Calculated properties

Within MS-B86bl, a neutral Se-site vacancy (site 2 of 2) in SSc<sub>4</sub>Se<sub>3</sub> (Cmmm) (32-atom supercell) is found to have a DOS near E<sub>F</sub> (about ±0.4 eV) of 0.547 states/eV per atom.
Within HSE06 hybrid DFT, a neutral Sb-site vacancy in Ba<sub>3</sub>FeO<sub>6</sub>Sb<sub>2</sub> (P-3m1) (36-atom supercell) (remark: not the ground state) is found to have a DOS near E<sub>F</sub> (about ±0.4 eV) of 0.170 states/eV per atom, a spin polarization ratio near the Fermi energy of -15.98 %, a total magnetization of the cell of 11.44 μ_B and a maximum local spin moment of 3.401 μ_B.
Within GFN1-xTB (tight binding), neutral Se on the S site (site 2 of 3) in a sheet of NbS<sub>3</sub>SeW (36-atom supercell) is found to have a DOS near E<sub>F</sub> (about ±0.4 eV) of 0.597 states/eV per atom.
Within HSE06 hybrid DFT, Ru<sub>12</sub>W (Im-3) is found to have a DOS near E<sub>F</sub> (about ±0.4 eV) of 0.895 states/eV per atom.
Within r2SCAN meta-GGA, a Pb substitutional on In (site 2 of 3) in In<sub>5</sub>MgZr<sub>2</sub> (Pbam) (1 out of 20) is found to have a DOS near E<sub>F</sub> (about ±0.4 eV) of 0.429 states/eV per atom.
A Ga substitutional on S (site 2 of 3) in S<sub>8</sub>V<sub>5</sub> (C2/m) (doped with 12.5% gallium) was studied in EV93, where its DOS near E<sub>F</sub> (about ±0.4 eV) equals 0.555 states/eV per atom, its spin polarization ratio near the Fermi energy equals 14.50 %, its total magnetization of the cell equals 1.452 μ_B and its maximum local spin moment equals 1.672 μ_B.
Within OFR2, La substituting for Sr in Sr2Pd4InAs3 (C222) (1 in 6) is found to have a DOS near E<sub>F</sub> (about ±0.4 eV) of 0.539 states/eV per atom.
Within DFT (PBEsol), Mg substituting for Ti in Ti2PdZn (I4/mmm) (1 in 18) is found to have a DOS near E<sub>F</sub> (about ±0.4 eV) of 1.100 states/eV per atom.